Ca₂Bi₂AlBO₈ (Cm)
functional: r²SCAN-L
remark: doubtful: it includes the strain energy of another functional's geometry
CaBiBO₄–CaBiAlO₄ mixing energy (C2/m endmembers as reference): 14.77 meV/atom